First-principles data

| compound | space group | case | functional | result | experimental value |
|---|---|---|---|---|---|
| KGa$_{3}$Al$_{2}$SnP$_{6}$ | P3m1 | - | HSE06 | atomic volume 22.4 Å³/atom | - |
| Sr$_{3}$SnTe$_{4}$ | R$\bar{3}$m | - | HSE06 | calculated minimum direct band gap 1.95 eV | - |
| B$_{2}$O$_{3}$(1 1 0) surface | Ia$\bar{3}$ | - | r²SCAN | surface formation energy 0.07 J m-2 | B2O3 (phase not stated): mean surface energy = 0.096 J/m² (solid) |
| NiZnGe | F$\bar{4}$3m | spin-orbit: if heavy | anisotropic Eliashberg theory in r²SCAN | anisotropic Eliashberg T$_{c}$ (r2SCAN, with any spin-orbit correction) 0.6 K | - |
| ZrNH | F-43m | - | r²SCAN, without spin-orbit coupling, averaged at 300 K, over all directions | avg. m$_{h}$* 0.93 mₑ | - |
| SiP | P$\bar{3}$m1 | carriers: holes | full matrix elements in PBEsol, on HSE06's bands | μ$_{h}$ from full matrix elements 75 cm2/V·s | - |
| Cu$_{3}$Mg$_{2}$TaO$_{6}$ | C2/m | temperature: 300 | Boltzmann equation in PET-MAD, on a structure that the potential relaxed and DFT didn't | off-diagonal fraction κ$_{OD}$/κ$_{L}$ at 300 K (phonon Boltzmann transport, MLFF) 5.39 %; proportion of heat-carrying phonon scattering due to 4-phonon interactions at 300 K (Peierls-Boltzmann equation, machine-learning force field) 17.3 %; Λ$_{50}$ at 300 K (phonon BTE, MLIP) 15.6 nm; κ$_{ph}$(300 K) along a from Boltzmann transport with a machine-learned force field 4.63 W m-1 K-1; lattice thermal conductivity along the b axis at 300 K from the Boltzmann transport equation with a machine-learning potential 3.60 W m-1 K-1; c-axis κ$_{lat}$ at 300 K from Boltzmann transport with a machine-learned force field 8.04 W m-1 K-1 | - |
| Na$_{6}$LaBi$_{3}$ | R$\bar{3}$m | - | HSE06 | atomic volume 28.7 Å³/atom | - |
| Li$_{6}$BaBi$_{2}$Te | R3m | temperature: 300 | derived from AMSET without the carriers' screening of phonons (r²SCAN's bands fitted to HSE06's, with spin-orbit coupling), and from the phonons' Boltzmann equation (r²SCAN+rVV10) | maximum n-type thermoelectric figure of merit at 600 K (κ$_{L}$ scaled from 300 K) 0.7 | - |
| LaTh$_{2}$CuAs$_{4}$ | I$\bar{4}$2d | - | r²SCAN | shear modulus G 42 GPa; modulus of elasticity in tension 109 GPa | - |
| TlGa$_{3}$Al$_{4}$I$_{16}$ | P2 | - | r²SCAN | shear modulus G 3 GPa; modulus of elasticity in tension 8 GPa | - |
| Hg$_{2}$SnS$_{2}$Br$_{2}$ | P2$_{1}$/c | - | HSE06 | calculated minimum direct band gap 2.84 eV; bandgap calculated with spin–orbit coupling (SOC) 2.67 eV | - |